DFT results

crystal  space group  method  result
Zr2InSb2  P4/mbm  r2SCAN  electric field gradient (EFG) V_zz at zirconium nuclei 4.16 ×10²¹ V/m²; EFG asymmetry (Zr) 0.98; magnitude of e²qQ/h at the Zr site 17.7 MHz; highest Zr NQR frequency 4.70 MHz; electric field gradient (EFG) V_zz at indium nuclei 32.9 ×10²¹ V/m²; EFG asymmetry (In) 0.00
Pd4AgZn15  P4/mmm  r2SCAN  unscreened plasma frequency 7.69 eV; v_F,rms 11.1 ×10⁵ m/s; ρ_0 × λ 9.55 ×10⁻¹⁶ Ω m²; lowest free-carrier plasma energy 7.10 eV; maximum Drude plasma frequency 7.97 eV; electrical resistivity times electron mean free path (ρ·λ) for transport along the best axis 9.04 ×10⁻¹⁶ Ω m²
Ag2AsS3  Imm2  r2SCAN  shortest As–S bond length 2.21 Å; shortest Ag–S bond length 2.54 Å
TiAg9  C2/m  r2SCAN  unscreened plasma frequency 3.13 eV; v_F,rms 4.03 ×10⁵ m/s; ρ_0 × λ 22.1 ×10⁻¹⁶ Ω m²; lowest free-carrier plasma energy 2.97 eV; maximum Drude plasma frequency 3.29 eV; electrical resistivity times electron mean free path (ρ·λ) for transport along the best axis 20.7 ×10⁻¹⁶ Ω m²